| formula | symmetry | case | functional | result |
|---|---|---|---|---|
| Sm3Ni8B6 | No. 69 | - | DFT-PBE | unit-cell parameter a 5.042 Å; lattice parameter b 9.129 Å; unit-cell edge length c 17.29 Å |
| HfZrBr4Cl4 | No. 3 | - | PBE+D3(BJ) | unit-cell parameter a 6.338 Å; lattice parameter b 7.652 Å; unit-cell edge length c 6.444 Å; density ρ 4.040 g/cm³; nearest-neighbor distance averaged over all atoms 2.465 Å; conventional-cell β 105.9 degrees |
| TaNbO5 | No. 6 | at 3 gigapascals | DFT-r2SCAN | unit-cell parameter a 3.824 Å; lattice parameter b 3.843 Å; unit-cell edge length c 6.765 Å; density ρ 6.148 g/cm³; nearest-neighbor distance averaged over all atoms 1.916 Å; minimum first-shell distance around Ta 1.922 Å |
| RbCoRhF6 | Imma | - | PBE+U | unit-cell parameter a 7.367 Å; lattice parameter b 7.429 Å; unit-cell edge length c 10.55 Å |